ωB97M-V//ωB97X-D3(BJ) run on gas-phase dissociative electron attachment e⁻ + Hf(OiPr)4 → Hf(OiPr)3⁻ + OiPr (remark: not checked against measurements) finished: 0 K thermochemical threshold energy = 4.88 eV
r2SCAN-D4//ωB97X-D3(BJ) run on dissociative electron capture by gaseous GaHI to give GaH + I⁻ (remark: not checked against measurements) finished: 0 K thermochemical threshold energy = -1.01 eV